Computed values

| crystal | case | method | remark | result |
|---|---|---|---|---|
| a free-standing (101) film of 8 cation layers cut from polar orthorhombic (Pca21) HfO2 | polar axis c, with 3 × (O added as a peroxide) on each face per 36 Å² cell | LDA on r²SCAN+rVV10 geometries | not checked against measurements; includes the effect of the field from its faces' net charge; the bare film is only metastable | energy change from the bare film (per O added as a peroxide, taking up O2, negative if favorable) -0.099 eV |
| slab model of the antipolar orthorhombic Pbca Hf0.5Zr0.5O2 (100) surface (free-standing, 6 cation layers) | 1 O replaced (2 Cl for each) per 27 Å² surface cell per side, layer-by-layer Hf/Zr ordering, indices of the 10.0 × 5.2 × 5.1 Å bulk cell | HSE06 on r²SCAN+rVV10 geometries | not checked against measurements; the bare film is only metastable | energy change from the bare film (per O replaced by 2 Cl, taking up HCl and giving off H2O, negative if favorable) -1.327 eV; change in ionisation energy from the bare film (from the bulk band edge, mean of both faces) 1.18 eV |
| a free-standing (010) film of 6 cation layers cut from polar orthorhombic (Pca21) ZrO2 | polar axis c, with 2 × (O added as a peroxide) on each face per 27 Å² cell | HSE06 on r²SCAN+rVV10 geometries | not checked against measurements; the bare film is only metastable | energy change from the bare film (per O added as a peroxide, taking up O2, negative if favorable) 0.258 eV; change in ionisation energy from the bare film (from the bulk band edge, mean of both faces) 1.83 eV |